DFT results

Within rev-vdW-DF2, a CdI2-type ZnBr2 layer stacked antiparallel on SnS2 in the AbC BaC configuration (sites lettered from the bottom, anions in capitals, strained to a common lattice) (remark: not checked against measurements; sensitive to the choice of valence shells) is found to have an energy relative to AbC AcB stacking of 1.73 meV per unit cell and an interlayer spacing between the facing atomic planes of 3.139 Å.
a bilayer of SnSSe (S-Sn-Se from the bottom) midway between AbC AcB and AbC BaC stacking (sites lettered from the bottom, anions in capitals) was studied in HSE06-D3(BJ) on r2SCAN+rVV10 geometries (remark: not checked against measurements; sensitive to the layer spacing, which this method didn't relax), where its energy relative to AbC AcB stacking equals 22.76 meV per unit cell.
Within HSE06-D3(BJ) on r2SCAN+rVV10 geometries, an antiparallel bilayer of MgCl2 on SnS2 midway between AbC AcB and AbC BaC stacking (sites lettered from the bottom, anions in capitals, strained to a common lattice) (remark: not checked against measurements; sensitive to the layer spacing, which this method didn't relax) is found to have an energy relative to AbC AcB stacking of 14.78 meV per unit cell.
a van der Waals heterobilayer of MgCl2 on ZrS2, antiparallel, with an interlayer shift halfway between AbC AcB and AbC BaC stacking (sites lettered from the bottom, anions in capitals, strained to a common lattice) was studied in r2SCAN+rVV10 (remark: not checked against measurements), where its energy relative to AbC AcB stacking equals 14.39 meV per unit cell, its interlayer spacing between the facing atomic planes equals 3.207 Å and its electrostatic potential step (vacuum above minus below) equals 81.7 mV.
Within r2SCAN+rVV10, a PtSSe (Se-Pt-S from the bottom) on ZrS2 bilayer with the ZrS2 layer on AbC and the PtSSe layer on CbA sites (sites lettered from the bottom, anions in capitals, strained to a common lattice) (remark: not checked against measurements) is found to have an energy relative to AbC AcB stacking of 76.40 meV per unit cell, an interlayer spacing between the facing atomic planes of 3.664 Å and an electrostatic potential step (vacuum above minus below) of -537.3 mV.
a PtSSe (Se-Pt-S from the bottom) on SnS2 bilayer with the SnS2 layer on AbC and the PtSSe layer on CbA sites (sites lettered from the bottom, anions in capitals, strained to a common lattice) was studied in HSE06-D3(BJ) on r2SCAN+rVV10 geometries (remark: not checked against measurements; sensitive to the layer spacing, which this method didn't relax), where its energy relative to AbC AcB stacking equals 127.83 meV per unit cell.
a HfSe2 monolayer capped by ZrSSe (Se-Zr-S from the bottom), with the cap layer shifted 5/12 of the long in-plane cell diagonal from AbC CbA stacking (sites lettered from the bottom, anions in capitals, strained to a common lattice, AbC AcB is at 1/3) was studied in r2SCAN+rVV10 (remark: not checked against measurements), where its energy relative to AbC AcB stacking equals 7.31 meV per unit cell, its interlayer spacing between the facing atomic planes equals 3.235 Å and its electrostatic potential step (vacuum above minus below) equals 88.7 mV.
an antiparallel bilayer of CdI2-type ZnBr2 on ZrS2 midway between AbC AcB and AbC BaC stacking (sites lettered from the bottom, anions in capitals, strained to a common lattice) was studied in optB86b-vdW (remark: not checked against measurements; sensitive to the choice of valence shells), where its energy relative to AbC AcB stacking equals 16.87 meV per unit cell and its interlayer spacing between the facing atomic planes equals 3.220 Å.
Within optB86b-vdW, a 180°-twisted MgI2 bilayer shifted halfway from AbC AcB to AbC BaC stacking (sites lettered from the bottom, anions in capitals) (remark: not checked against measurements; sensitive to the choice of valence shells) is found to have an energy relative to AbC AcB stacking of 15.08 meV per unit cell and an interlayer spacing between the facing atomic planes of 3.634 Å.